Q: What does harmonic transition-state theory on r2SCAN+rVV10//rev-vdW-DF2 give for Ru(cyclo[CCHCHCHCHCH])(chd)* → Ru(chd)* + cyclo[CCHCHCHCHCH]* on Ru(0001) (chd: 1,3-cyclohexadiene) (remark: the same calculation in rev-vdW-DF2 missed its lab check on barriers; an adsorbate's ring lies on the surface, and has nearly left its metal)?
A: The decadic logarithm of the forward rate coefficient in s⁻¹ at 200 °C is 7.9, the decadic logarithm of the forward rate coefficient in s⁻¹ at 300 °C is 8.8 and the decadic logarithm of the forward rate coefficient in s⁻¹ at 400 °C is 9.5.

Task: estimate the harmonic transition-state theory on optB88-vdW//rev-vdW-DF2 result for the elementary step *PF → *F + *P on the Al-terminated (10-11) surface of Ni2Al3 (remark: the same calculation in rev-vdW-DF2 missed its lab check on barriers).
Answer: decadic logarithm of the forward rate coefficient in s⁻¹ at 200 °C 9.0, decadic logarithm of the forward rate coefficient in s⁻¹ at 300 °C 9.7, decadic logarithm of the forward rate coefficient in s⁻¹ at 400 °C 10.1 and lg(k_rev/s⁻¹) at 300 °C, site-normalised, unit coverages -11.2

Q: What does harmonic transition-state theory on optB88-vdW//rev-vdW-DF2 give for Cl transfer from adsorbed SiCl3N(CH3)2 to the Ni/Si-terminated NiSi(010) surface (unit cell with b < a < c) to give SiCl2N(CH3)2* and Cl* (remark: the same calculation in rev-vdW-DF2 missed its lab check on barriers)?
A: The decadic logarithm of the forward rate coefficient in s⁻¹ at 200 °C is 8.0, the decadic logarithm of the forward rate coefficient in s⁻¹ at 300 °C is 8.6, the decadic logarithm of the forward rate coefficient in s⁻¹ at 400 °C is 8.9, the lg(k_rev/s⁻¹) at 300 °C, site-normalised, unit coverages is -1.7 and the log10 of the reactive sticking coefficient at 300 °C is -2.2.

Q: What does harmonic transition-state theory on r2SCAN+rVV10//rev-vdW-DF2 give for the reaction TiCpCl3* → TiCl3* + (Cp)* on Si-terminated C54-TiSi2(111) precovered with 3.7 N(CH3)2 per nm² (1.36 nm² cell) (remark: the same calculation in rev-vdW-DF2 missed its lab check on clean surfaces' barriers; the surface itself rearranges; the layer rearranges into a higher form than its reference, and a lower one may exist; a lower path may have been missed; only an estimate, as no saddle converged; may be too fast, as any rise to the separated fragments isn't counted)?
A: The decadic logarithm of the forward rate coefficient in s⁻¹ at 200 °C is -24.4, the decadic logarithm of the forward rate coefficient in s⁻¹ at 300 °C is -17.9, the decadic logarithm of the forward rate coefficient in s⁻¹ at 400 °C is -13.3 and the base-10 logarithm of the reaction probability per incident gas molecule at 300 °C, if not blocked by the layer is -28.8.

Task: estimate the harmonic transition-state theory on rev-vdW-DF2 result for the reaction Rh(EtCp)(cod)* → Rh(cyclo[CH2CH2CHCHCH2CHCHCH])(EtCp)* + H* on Rh(111) precovered with 1.3 (EtCp) per nm² (1.57 nm² cell, cod: 1,5-cyclooctadiene) (remark: this method missed its lab check on clean surfaces' barriers; may be too fast, as any rise to the separated fragments isn't counted).
Answer: decadic logarithm of the forward rate coefficient in s⁻¹ at 200 °C 7.9, decadic logarithm of the forward rate coefficient in s⁻¹ at 300 °C 8.8 and decadic logarithm of the forward rate coefficient in s⁻¹ at 400 °C 9.3

Q: What does harmonic transition-state theory on optB88-vdW//rev-vdW-DF2 give for the reaction Al(CH2CHCH2)* → Al* + CH2CHCH2* on Al-terminated NiAl(100) (remark: the same calculation in rev-vdW-DF2 missed its lab check on barriers; the saddle has no imaginary mode on a rigid slab; the barrier may be too low, as DFT didn't follow the whole path)?
A: The decadic logarithm of the forward rate coefficient in s⁻¹ at 200 °C is 10.6, the decadic logarithm of the forward rate coefficient in s⁻¹ at 300 °C is 11.2, the decadic logarithm of the forward rate coefficient in s⁻¹ at 400 °C is 11.6 and the lg(k_rev/s⁻¹) at 300 °C, site-normalised, unit coverages is 3.3.

Q: What does harmonic transition-state theory on rev-vdW-DF2 give for the surface reaction Cu(acac)2* -> Cu(CH3C(O)CHC(CH2)O)(acac)* + H* on C2H5-precovered, Al-terminated θ-CuAl2(001) (2.7 C2H5/nm²) (1.83 nm² cell, acac: acetylacetonate) (remark: this method missed its lab check on clean surfaces' barriers; the surface itself rearranges; it may split as it lands; may be too fast, as any rise to the separated fragments isn't counted)?
A: The decadic logarithm of the forward rate coefficient in s⁻¹ at 200 °C is 3.4, the decadic logarithm of the forward rate coefficient in s⁻¹ at 300 °C is 5.1 and the decadic logarithm of the forward rate coefficient in s⁻¹ at 400 °C is 6.3.

Task: estimate the harmonic transition-state theory on RPBE//rev-vdW-DF2 result for the decomposition of N2O* into N2* and O* over Ir(111) with MeCp preadsorbed at 1.9 × 10¹⁴ cm⁻² (1.61 nm² cell) (remark: the reactant is unbound in this method, so this means little).
Answer: decadic logarithm of the forward rate coefficient in s⁻¹ at 200 °C 12.6, decadic logarithm of the forward rate coefficient in s⁻¹ at 300 °C 12.7 and decadic logarithm of the forward rate coefficient in s⁻¹ at 400 °C 12.8

Q: What does harmonic transition-state theory on RPBE//rev-vdW-DF2 give for MoOF4* → MoOF3* + F* on Mo(110) already carrying 10.7 × 10¹⁴ O adatoms/cm² (1.12 nm² cell) (remark: the layer rearranges into a higher form than its reference, and a lower one may exist; an adsorbed state may be short-lived; the layer has a lower arrangement that the search missed; the reactant is unbound in this method, so this means little)?
A: The decadic logarithm of the forward rate coefficient in s⁻¹ at 200 °C is 13.0, the decadic logarithm of the forward rate coefficient in s⁻¹ at 300 °C is 13.1 and the decadic logarithm of the forward rate coefficient in s⁻¹ at 400 °C is 13.1.

Task: estimate the harmonic transition-state theory on r2SCAN+rVV10//rev-vdW-DF2 result for Cl loss from SiH2Cl2* to give SiH2Cl* and Cl* on the Si-terminated (112) facet of tetragonal-phase WSi2 already carrying 6.4 Br adatoms per nm² (1.24 nm² cell) (remark: the same calculation in rev-vdW-DF2 missed its lab check on clean surfaces' barriers; the surface itself rearranges; an adsorbed state may be short-lived; the layer has a lower arrangement that the search missed).
Answer: decadic logarithm of the forward rate coefficient in s⁻¹ at 200 °C -9.9, decadic logarithm of the forward rate coefficient in s⁻¹ at 300 °C -6.2 and decadic logarithm of the forward rate coefficient in s⁻¹ at 400 °C -3.6

Task: estimate the harmonic transition-state theory on RPBE//rev-vdW-DF2 result for Cl loss from SiH3Cl* to give SiH3* and Cl* on the Si-terminated (112) facet of tetragonal-phase MoSi2 already carrying 16.9 F adatoms per nm² (1.24 nm² cell) (remark: the surface itself rearranges; the layer has a lower arrangement that the search missed; may include a further rebuilding of the surface; the reactant is unbound in this method, so this means little).
Answer: decadic logarithm of the forward rate coefficient in s⁻¹ at 200 °C -28.9, decadic logarithm of the forward rate coefficient in s⁻¹ at 300 °C -21.9 and decadic logarithm of the forward rate coefficient in s⁻¹ at 400 °C -17.0

Q: What does harmonic transition-state theory on optB88-vdW//rev-vdW-DF2 give for the reaction AlCpI2* → AlI2* + (Cp)* on Al/Cu-terminated η2-CuAl(001) (axes b < c < a) (remark: the same calculation in rev-vdW-DF2 missed its lab check on barriers; an adsorbate's ring lies on the surface, and has nearly left its metal)?
A: The decadic logarithm of the forward rate coefficient in s⁻¹ at 200 °C is 1.9, the decadic logarithm of the forward rate coefficient in s⁻¹ at 300 °C is 3.9 and the decadic logarithm of the forward rate coefficient in s⁻¹ at 400 °C is 5.3.